Simulation summary

PET-OMat-S (machine-learned potential) predicts that TaPt6Pb (space group Amm2) has an average volume per atom of 17 Å³ per atom.